Calculated properties

compound	symmetry	case	method	result
CoSi3P3	P21	at 300 K	r²SCAN	frequency at 50% cumulative lattice thermal conductivity for 100 nm grains 130 cm-1; frequency at 90% cumulative lattice thermal conductivity for 100 nm grains 221 cm-1
Mg3SnTe4	P2/c	at 300 K	r2SCAN+rVV10	frequency at 50% cumulative lattice thermal conductivity for 100 nm grains 43 cm-1; frequency at 90% cumulative lattice thermal conductivity for 100 nm grains 93 cm-1
Ca2RhF8	C2/m	-	r2SCAN and HSE06	static relative permittivity 6
Li2GeF6	P321	-	r²SCAN	static relative permittivity 6